Calculated properties

otherwise clean Si(001)-2×1, reaction Cl* + H* → HCl(g) (recombinative desorption) at neighbouring atoms of two dimers in one row (Si-Cl and Ge-H), 2.36 nm² cell | rev-vdW-DF2//r2SCAN+rVV10 (remark: not checked against measurements; the reference surface relaxed to a lower form) | reaction energy (to the separated products) 1.85 eV
β-Si₃N₄(0001) slab with coverages of 6.0 nm⁻² for Si-H and 6.0 nm⁻² for NH, reaction N-H* + HfCl4 → N-HfCl3* + HCl, 1.50 nm² cell | optB88-vdW//r2SCAN+rVV10 (remark: not checked against measurements; the gaseous product is hardly bound there) | reaction energy (from the separated reactants to the adsorbed products) 0.71 eV